amorphous 1:3:6 indium-gallium-zinc oxide, O atom (bonded to 1 Ga and 3 Zn; 2.93 Å from the defect) at an O vacancy with one H 3.7 Å away (charge -1; as H on metal; the missing O was bonded to 1 Ga and 3 Zn; the metals nearest to the vacant site are Ga at 1.3 Å, Ga at 1.7 Å, Zn at 2.3 Å, Zn at 3.3 Å and Zn at 3.4 Å)
functional: r²SCAN
remark: not checked against measurements; a learned potential made the glass; metals trap two of the electrons, and in HSE06 such forms are almost never as stable as charge +1; without the cell's charged background, about 0.2 eV higher per unit of positive charge; with the core hole its sign may differ
initial-state O 1s binding-energy shift (relative to its element's mean in the defect-free film): 0.74 eV
initial-state O 1s binding-energy shift (relative to the same atom without the defect): 0.08 eV

amorphous 1:4:1 indium-gallium-zinc oxide, O atom (bonded to 3 Ga; 2.34 Å from the defect) at interstitial H (charge -1; as H on metal; nearest metals Ga at 1.6 Å, Zn at 2.4 Å, Ga at 2.8 Å, Zn at 2.9 Å and Ga at 3.0 Å)
functional: r²SCAN
remark: not checked against measurements; a learned potential made the glass; usually not the lowest form at this charge; without the cell's charged background, about 0.2 eV higher per unit of positive charge; with the core hole its sign may differ
initial-state O 1s binding-energy shift (relative to its element's mean in the defect-free film): 0.01 eV
initial-state O 1s binding-energy shift (relative to the same atom without the defect): -0.24 eV

In-Zn-O in the amorphous phase (In:Zn at. ratio 5:1), O atom (bonded to 3 In and 1 Zn; 2.25 Å from the defect) at an O vacancy holding two H (charge 0; as two H on metals; the missing O was bonded to 2 In and 1 Zn; nearest metals Zn at 1.9 Å, In at 2.2 Å, In at 2.4 Å, Zn at 3.2 Å and In at 3.4 Å)
functional: r²SCAN
remark: not checked against measurements; a learned potential made the glass; the structure isn't a minimum in HSE06; with the core hole its sign may differ
initial-state O 1s binding-energy shift (relative to its element's mean in the defect-free film): -0.21 eV
initial-state O 1s binding-energy shift (relative to the same atom without the defect): -0.05 eV

In-Zn-O in the amorphous phase (In:Zn at. ratio 1:3), O atom (bonded to 2 In and 2 Zn; 2.60 Å from the defect) at an O vacancy holding one H (charge -1; as H on metal; the missing O was bonded to 2 In and 1 Zn; nearest metals Zn at 1.9 Å, In at 2.1 Å, In at 2.2 Å, Zn at 2.6 Å and Zn at 2.9 Å)
functional: r²SCAN
remark: not checked against measurements; a learned potential made the glass; it may ionize in a larger cell; metals trap two of the electrons, and in HSE06 such forms are almost never as stable as charge +1; without the cell's charged background, about 0.2 eV higher per unit of positive charge; with the core hole its sign may differ
initial-state O 1s binding-energy shift (relative to its element's mean in the defect-free film): -0.24 eV
initial-state O 1s binding-energy shift (relative to the same atom without the defect): -0.24 eV

a-In2O3, O atom (bonded to 4 In; 3.06 Å from the defect) at an O vacancy holding two H (charge +2; as one H on metal and a hydroxyl; the missing O was bonded to 3 In; nearest metals In at 2.2 Å, In at 2.3 Å, In at 2.4 Å, In at 3.2 Å and In at 3.2 Å)
functional: r²SCAN
remark: not checked against measurements; a learned potential made the glass; without the cell's charged background, about 0.2 eV higher per unit of positive charge; with the core hole its sign may differ
initial-state O 1s binding-energy shift (relative to its element's mean in the defect-free film): 0.60 eV
initial-state O 1s binding-energy shift (relative to the same atom without the defect): 0.39 eV

amorphous In-Ga oxide (In:Ga = 1:5), O atom (bonded to 1 In and 2 Ga; 3.54 Å from the defect) at interstitial H (charge -1; as a hydroxyl; nearest metals Ga at 2.5 Å, In at 2.7 Å, Ga at 2.7 Å, Ga at 2.9 Å and Ga at 2.9 Å)
functional: r²SCAN
remark: not checked against measurements; a learned potential made the glass; metals trap two of the electrons, and in HSE06 such forms are almost never as stable as charge +1; without the cell's charged background, about 0.2 eV higher per unit of positive charge; with the core hole its sign may differ
initial-state O 1s binding-energy shift (relative to its element's mean in the defect-free film): -0.10 eV
initial-state O 1s binding-energy shift (relative to the same atom without the defect): 0.06 eV

amorphous 2:1:3 indium-gallium-zinc oxide, O atom (bonded to 1 In and 3 Zn; 3.92 Å from the defect) at an O vacancy holding one H (charge +1; as H on metal; the missing O was bonded to 1 In, 1 Ga and 1 Zn; nearest metals Zn at 1.9 Å, In at 2.2 Å, In at 3.0 Å, Zn at 3.1 Å and Zn at 3.1 Å)
functional: r²SCAN
remark: not checked against measurements; a learned potential made the glass; includes a lasting rearrangement of the glass; without the cell's charged background, about 0.2 eV higher per unit of positive charge; with the core hole its sign may differ
initial-state O 1s binding-energy shift (relative to its element's mean in the defect-free film): 0.03 eV
initial-state O 1s binding-energy shift (relative to the same atom without the defect): -0.03 eV

Ga-Zn-O in the amorphous phase (Ga:Zn at. ratio 5:1), O atom (bonded to 3 Ga; 3.75 Å from the defect) at an O vacancy (charge 0; the missing O was bonded to 3 Ga; nearest metals Ga at 1.5 Å, Ga at 1.7 Å, Ga at 2.9 Å, Ga at 3.0 Å and Zn at 3.5 Å)
functional: r²SCAN
remark: not checked against measurements; a learned potential made the glass; with the core hole its sign may differ
initial-state O 1s binding-energy shift (relative to its element's mean in the defect-free film): 0.04 eV
initial-state O 1s binding-energy shift (relative to the same atom without the defect): 0.05 eV

Ga-Zn-O in the amorphous phase (Ga:Zn at. ratio 1:5), O atom (bonded to 1 Ga and 3 Zn; 3.09 Å from the defect) at an O vacancy holding two H (charge 0; as two H on metals; the missing O was bonded to 4 Zn; nearest metals Zn at 2.0 Å, Zn at 2.1 Å, Zn at 2.4 Å, Zn at 2.8 Å and Zn at 2.9 Å)
functional: r²SCAN
remark: not checked against measurements; a learned potential made the glass; includes a lasting rearrangement of the glass; with the core hole its sign may differ
initial-state O 1s binding-energy shift (relative to its element's mean in the defect-free film): 0.71 eV
initial-state O 1s binding-energy shift (relative to the same atom without the defect): 0.52 eV

amorphous In-Ga-Zn oxide (In:Ga:Zn = 2:3:1), O atom (bonded to 3 In and 1 Zn; 2.94 Å from the defect) at an O vacancy (charge +2; the missing O was bonded to 2 In, 1 Ga and 1 Zn; nearest metals In at 2.0 Å, Zn at 2.0 Å, In at 2.4 Å, Ga at 2.6 Å and Ga at 3.6 Å)
functional: r²SCAN
remark: not checked against measurements; a learned potential made the glass; without the cell's charged background, about 0.2 eV higher per unit of positive charge; with the core hole its sign may differ
initial-state O 1s binding-energy shift (relative to its element's mean in the defect-free film): 0.47 eV
initial-state O 1s binding-energy shift (relative to the same atom without the defect): 0.14 eV

amorphous Ga2O3, O atom (bonded to 3 Ga; 3.43 Å from the defect) at an O vacancy holding two H (charge +2; as one H on metal and a hydroxyl; the missing O was bonded to 3 Ga; nearest metals Ga at 1.9 Å, Ga at 2.3 Å, Ga at 2.5 Å, Ga at 2.7 Å and Ga at 2.9 Å)
functional: r²SCAN
remark: not checked against measurements; a learned potential made the glass; without the cell's charged background, about 0.2 eV higher per unit of positive charge; with the core hole its sign may differ
initial-state O 1s binding-energy shift (relative to its element's mean in the defect-free film): 0.59 eV
initial-state O 1s binding-energy shift (relative to the same atom without the defect): 0.46 eV

amorphous 5:1:3 indium-gallium-zinc oxide, O atom (bonded to 2 Ga and 1 Zn; 3.56 Å from the defect) at an O vacancy (charge 0; the missing O was bonded to 2 In, 1 Ga and 1 Zn; nearest metals In at 1.7 Å, In at 1.9 Å, Zn at 2.6 Å, Ga at 3.2 Å and Ga at 3.3 Å)
functional: r²SCAN
remark: not checked against measurements; a learned potential made the glass; with the core hole its sign may differ
initial-state O 1s binding-energy shift (relative to its element's mean in the defect-free film): 0.69 eV
initial-state O 1s binding-energy shift (relative to the same atom without the defect): -0.02 eV

amorphous 3:1:1 indium-gallium-zinc oxide, O atom (neighbours Ga at 1.80 Å (which has 4 O), In at 2.04 Å (5 O), In at 2.32 Å (6 O); 3.34 Å from the defect) at an O vacancy holding one H (charge -1; as H on metal; the missing O was bonded to 2 In and 2 Zn; nearest metals Zn at 1.7 Å, In at 2.2 Å, Zn at 2.3 Å, In at 2.6 Å and Zn at 3.7 Å)
functional: r²SCAN
remark: not checked against measurements; a learned potential made the glass; it may ionize in a larger cell; metals trap two of the electrons, and in HSE06 such forms are almost never as stable as charge +1; without the cell's charged background, about 0.2 eV higher per unit of positive charge; with the core hole its sign may differ
initial-state O 1s binding-energy shift (relative to its element's mean in the defect-free film): -0.32 eV
initial-state O 1s binding-energy shift (relative to the same atom without the defect): -0.84 eV

amorphous In-Ga-Zn oxide (In:Ga:Zn = 1:1:2), O atom (bonded to 1 In and 3 Zn; 2.72 Å from the defect) at an O vacancy holding one H (charge -1; as H on metal; the missing O was bonded to 1 In and 3 Zn; nearest metals Zn at 1.7 Å, In at 1.8 Å, Zn at 2.2 Å, Zn at 2.5 Å and Zn at 3.5 Å)
functional: r²SCAN
remark: not checked against measurements; a learned potential made the glass; it may ionize in a larger cell; metals trap two of the electrons, and in HSE06 such forms are almost never as stable as charge +1; without the cell's charged background, about 0.2 eV higher per unit of positive charge; with the core hole its sign may differ
initial-state O 1s binding-energy shift (relative to its element's mean in the defect-free film): -0.07 eV
initial-state O 1s binding-energy shift (relative to the same atom without the defect): -0.12 eV

In-Zn-O in the amorphous phase (In:Zn at. ratio 1:1), O atom (bonded to 2 In and 2 Zn; 3.40 Å from the defect) at an O vacancy holding one H (charge -1; as H on metal; the missing O was bonded to 1 In and 3 Zn; nearest metals Zn at 2.2 Å, Zn at 2.2 Å, Zn at 2.2 Å, In at 2.3 Å and Zn at 2.7 Å)
functional: r²SCAN
remark: not checked against measurements; a learned potential made the glass; it may ionize in a larger cell; metals trap two of the electrons, and in HSE06 such forms are almost never as stable as charge +1; without the cell's charged background, about 0.2 eV higher per unit of positive charge; with the core hole its sign may differ
initial-state O 1s binding-energy shift (relative to its element's mean in the defect-free film): 0.07 eV
initial-state O 1s binding-energy shift (relative to the same atom without the defect): 0.06 eV

Ga-Zn-O in the amorphous phase (Ga:Zn at. ratio 1:1), O atom (bonded to 1 Ga and 2 Zn; 3.08 Å from the defect) at an O vacancy (charge 0; the missing O was bonded to 1 Ga and 3 Zn; nearest metals Zn at 1.6 Å, Ga at 1.6 Å, Zn at 1.8 Å, Ga at 3.0 Å and Zn at 3.0 Å)
functional: r²SCAN
remark: not checked against measurements; a learned potential made the glass; with the core hole its sign may differ
initial-state O 1s binding-energy shift (relative to its element's mean in the defect-free film): -0.41 eV
initial-state O 1s binding-energy shift (relative to the same atom without the defect): -0.03 eV

Ga-Zn-O in the amorphous phase (Ga:Zn at. ratio 2:1), O atom (bonded to 2 Ga and 1 Zn; to 2 Ga without the defect; 3.97 Å from the defect) at interstitial H (charge +1; as a hydroxyl; nearest metals Ga at 2.3 Å, Zn at 2.6 Å, Zn at 2.6 Å, Ga at 3.1 Å and Zn at 3.1 Å)
functional: r²SCAN
remark: not checked against measurements; a learned potential made the glass; without the cell's charged background, about 0.2 eV higher per unit of positive charge; with the core hole its sign may differ
initial-state O 1s binding-energy shift (relative to its element's mean in the defect-free film): -0.27 eV
initial-state O 1s binding-energy shift (relative to the same atom without the defect): 0.58 eV

a-InGaZnO4 at a low density of 4.75 g/cm³, O atom (bonded to 2 In and 1 Zn; 3.63 Å from the defect) at interstitial H (charge +1; as a hydroxyl; nearest metals Ga at 2.4 Å, Zn at 2.6 Å, In at 2.7 Å, Ga at 3.2 Å and Zn at 3.3 Å)
functional: r²SCAN
remark: not checked against measurements; a learned potential made the glass; includes a lasting rearrangement of the glass; without the cell's charged background, about 0.2 eV higher per unit of positive charge; with the core hole its sign may differ
initial-state O 1s binding-energy shift (relative to its element's mean in the defect-free film): -0.62 eV
initial-state O 1s binding-energy shift (relative to the same atom without the defect): -0.28 eV

amorphous In-Ga-Zn oxide (In:Ga:Zn = 4:1:1), O atom (bonded to 2 In, 1 Ga and 1 Zn; 3.59 Å from the defect) at interstitial H (charge -1; as H on metal; nearest metals In at 1.9 Å, In at 2.0 Å, In at 2.7 Å, In at 2.9 Å and In at 3.5 Å)
functional: r²SCAN
remark: not checked against measurements; a learned potential made the glass; usually not the lowest form at this charge; without the cell's charged background, about 0.2 eV higher per unit of positive charge; with the core hole its sign may differ
initial-state O 1s binding-energy shift (relative to its element's mean in the defect-free film): -0.03 eV
initial-state O 1s binding-energy shift (relative to the same atom without the defect): 0.06 eV

amorphous 5:1:6 indium-gallium-zinc oxide, O atom (bonded to 2 In and 2 Zn; to 1 In and 3 Zn without the defect; 2.29 Å from the defect) at an O vacancy with one H 2.7 Å away (charge -1; as H on metal; the missing O was bonded to 1 In and 3 Zn; the metals nearest to the vacant site are Zn at 1.6 Å, Zn at 1.8 Å, In at 2.0 Å, Zn at 2.2 Å and Zn at 3.1 Å)
functional: r²SCAN
remark: not checked against measurements; a learned potential made the glass; it may ionize in a larger cell; metals trap two of the electrons, and in HSE06 such forms are almost never as stable as charge +1; without the cell's charged background, about 0.2 eV higher per unit of positive charge; with the core hole its sign may differ
initial-state O 1s binding-energy shift (relative to its element's mean in the defect-free film): -0.55 eV
initial-state O 1s binding-energy shift (relative to the same atom without the defect): -0.12 eV

amorphous In-Zn oxide (In:Zn = 1:5), O atom (bonded to 1 In and 3 Zn; 2.77 Å from the defect) at interstitial H (charge -1; as H on metal; nearest metals Zn at 1.6 Å, Zn at 1.7 Å, Zn at 2.4 Å, Zn at 2.5 Å and In at 3.1 Å)
functional: r²SCAN
remark: not checked against measurements; a learned potential made the glass; usually not the lowest form at this charge; without the cell's charged background, about 0.2 eV higher per unit of positive charge; with the core hole its sign may differ
initial-state O 1s binding-energy shift (relative to its element's mean in the defect-free film): -0.32 eV
initial-state O 1s binding-energy shift (relative to the same atom without the defect): 0.10 eV

amorphous In-Ga-Zn oxide (In:Ga:Zn = 10:1:1), O atom (bonded to 3 In; 3.29 Å from the defect) at an O vacancy (charge 0; the missing O was bonded to 4 In; nearest metals In at 1.7 Å, In at 2.0 Å, In at 2.5 Å, In at 2.9 Å and Zn at 3.7 Å)
functional: r²SCAN
remark: not checked against measurements; a learned potential made the glass; with the core hole its sign may differ
initial-state O 1s binding-energy shift (relative to its element's mean in the defect-free film): -0.27 eV
initial-state O 1s binding-energy shift (relative to the same atom without the defect): -0.14 eV

In-Ga-O in the amorphous phase (In:Ga at. ratio 3:1), O atom (bonded to 3 In; to 4 In without the defect; 3.06 Å from the defect) at an O vacancy with one H 3.7 Å away (charge -1; as H on metal; the missing O was bonded to 2 In and 1 Ga; the metals nearest to the vacant site are In at 2.0 Å, In at 2.0 Å, In at 3.4 Å, In at 3.4 Å and In at 3.5 Å)
functional: r²SCAN
remark: not checked against measurements; a learned potential made the glass; metals trap two of the electrons, and in HSE06 such forms are almost never as stable as charge +1; without the cell's charged background, about 0.2 eV higher per unit of positive charge; with the core hole its sign may differ
initial-state O 1s binding-energy shift (relative to its element's mean in the defect-free film): -0.49 eV
initial-state O 1s binding-energy shift (relative to the same atom without the defect): -0.34 eV

In-Ga-O in the amorphous phase (In:Ga at. ratio 1:1), O atom (bonded to 3 Ga; 2.38 Å from the defect) at an O vacancy with one H 3.2 Å away (charge -1; as H on metal; the missing O was bonded to 1 In and 2 Ga; the metals nearest to the vacant site are In at 1.7 Å, Ga at 1.7 Å, Ga at 2.2 Å, Ga at 2.6 Å and Ga at 3.5 Å)
functional: r²SCAN
remark: not checked against measurements; a learned potential made the glass; metals trap two of the electrons, and in HSE06 such forms are almost never as stable as charge +1; includes a lasting rearrangement of the glass; without the cell's charged background, about 0.2 eV higher per unit of positive charge; with the core hole its sign may differ
initial-state O 1s binding-energy shift (relative to its element's mean in the defect-free film): 0.07 eV
initial-state O 1s binding-energy shift (relative to the same atom without the defect): 0.32 eV

Ga-Zn-O in the amorphous phase (Ga:Zn at. ratio 1:2), O atom (bonded to 1 Ga and 2 Zn; 2.33 Å from the defect) at interstitial H (charge +1; as a hydroxyl; nearest metals Zn at 2.5 Å, Zn at 2.5 Å, Zn at 2.5 Å, Zn at 2.8 Å and Zn at 2.8 Å)
functional: r²SCAN
remark: not checked against measurements; a learned potential made the glass; without the cell's charged background, about 0.2 eV higher per unit of positive charge; with the core hole its sign may differ
initial-state O 1s binding-energy shift (relative to its element's mean in the defect-free film): -0.06 eV
initial-state O 1s binding-energy shift (relative to the same atom without the defect): 0.28 eV

amorphous 2:1:2 indium-gallium-zinc oxide, O atom (bonded to 2 In, 1 Ga and 1 Zn; 2.85 Å from the defect) at an O vacancy with one H 2.3 Å away (charge -1; as H on metal; the missing O was bonded to 2 In and 1 Zn; the metals nearest to the vacant site are In at 1.6 Å, In at 1.8 Å, Zn at 2.3 Å, Zn at 2.8 Å and Zn at 3.3 Å)
functional: r²SCAN
remark: not checked against measurements; a learned potential made the glass; metals trap two of the electrons, and in HSE06 such forms are almost never as stable as charge +1; without the cell's charged background, about 0.2 eV higher per unit of positive charge; with the core hole its sign may differ
initial-state O 1s binding-energy shift (relative to its element's mean in the defect-free film): 0.12 eV
initial-state O 1s binding-energy shift (relative to the same atom without the defect): 0.07 eV

In-Ga-O in the amorphous phase (In:Ga at. ratio 2:1), O atom (bonded to 1 In and 2 Ga; 3.15 Å from the defect) at an O vacancy (charge +2; the missing O was bonded to 2 In and 1 Ga; nearest metals Ga at 1.9 Å, In at 2.5 Å, In at 2.8 Å, In at 3.2 Å and In at 3.6 Å)
functional: r²SCAN
remark: not checked against measurements; a learned potential made the glass; includes a lasting rearrangement of the glass; without the cell's charged background, about 0.2 eV higher per unit of positive charge; with the core hole its sign may differ
initial-state O 1s binding-energy shift (relative to its element's mean in the defect-free film): 0.05 eV
initial-state O 1s binding-energy shift (relative to the same atom without the defect): -0.15 eV

amorphous In-Ga-Zn oxide (In:Ga:Zn = 3:2:1), O atom (bonded to 2 In and 2 Ga; 3.22 Å from the defect) at an O vacancy holding two H (charge 0; as two H on metals; the missing O was bonded to 1 In and 2 Ga; nearest metals Ga at 2.1 Å, In at 2.1 Å, Ga at 2.4 Å, Ga at 3.2 Å and In at 3.7 Å)
functional: r²SCAN
remark: not checked against measurements; a learned potential made the glass; with the core hole its sign may differ
initial-state O 1s binding-energy shift (relative to its element's mean in the defect-free film): 0.41 eV
initial-state O 1s binding-energy shift (relative to the same atom without the defect): 0.02 eV

In-Zn-O in the amorphous phase (In:Zn at. ratio 2:1), O atom (bonded to 3 In and 1 Zn; 3.56 Å from the defect) at interstitial H (charge -1; as a hydroxyl; nearest metals Zn at 2.5 Å, Zn at 2.6 Å, In at 2.7 Å, In at 2.8 Å and In at 2.9 Å)
functional: r²SCAN
remark: not checked against measurements; a learned potential made the glass; metals trap two of the electrons, and in HSE06 such forms are almost never as stable as charge +1; includes a lasting rearrangement of the glass; without the cell's charged background, about 0.2 eV higher per unit of positive charge; with the core hole its sign may differ
initial-state O 1s binding-energy shift (relative to its element's mean in the defect-free film): -0.05 eV
initial-state O 1s binding-energy shift (relative to the same atom without the defect): -0.23 eV